Computed values

With PBEsol, we obtain for Mn₃FeCo₄ in P4/mmm, no. 123 a formation energy of 0.01 eV per atom.

With r²SCAN, we obtain for ZrRu₇ in Fm-3m, no. 225 a mass per unit volume of 11.54 g/cm3, an average nearest-neighbor distance ⟨dNN⟩ of 2.729 Å, a length of lattice vector a of 7.718 Å and an average of the 12 shortest interatomic distances from the Ru site of 2.729 Å.

With MACE-MPA-0 (machine-learned potential), we obtain for La₂Sc₃Ga₂N₇ in I4mm, no. 107 a cell volume per atom of 13.5 Å^3/atom.

With MACE-MPA-0 (machine-learned potential), we obtain for Cs₂CdF₄ in I4/mmm, no. 139 a bulk elastic modulus of 30 GPa.

With PBEsol, we obtain for HfZr₂Ru₄Ge₂Si₂ in Immm, no. 71 a D(E) averaged from about 0.4 eV below to about 0.4 eV above EF of 0.624 states/eV per atom.

With HSE06, we obtain for Ni₅AgIn₉ in P31m, no. 157 (+1% isotropic strain within the (0001) plane) a D(E) averaged from about 0.4 eV below to about 0.4 eV above EF of 0.245 states/eV per atom and an average in-plane stress (σxx + σyy)/2 (tensile > 0) of 1.887 GPa.

With HSE06, we obtain for Cu₂ZnSnS₂Se₂ in P1, no. 1 a calculated energy gap of 1.06 eV.

Calculations on PtRhNiAl₃ in P4mm, no. 99 (uniaxial strain ∥ [110]: -1.2%) with HSE06 yield a cell volume per atom of 13.1 Å^3/atom.

Calculations on Zn₂AlBiO₆ in R3, no. 146 with PBEsol yield a 50th-percentile optical transition energy of 5.567 eV.

Calculations on C42H24N16O2 in P-1 with r²SCAN+D3(BJ) yield a bulk elastic modulus of 15 GPa.

Calculations on PbCdSe₂ in P6₃mc, no. 186 (uniaxial strain ∥ [11-20]: -3%) with PBEsol yield a cell volume per atom of 29.2 Å^3/atom.

With r²SCAN, we obtain for Ti6O in P-31c (-2% biaxial strain in the (0001) plane) a D(E) averaged from about 0.4 eV below to about 0.4 eV above EF of 0.724 states/eV per atom, an E(ε) − E(0) of 12.37 meV atom⁻¹ and an average in-plane stress (σxx + σyy)/2 (tensile > 0) of -6.441 GPa.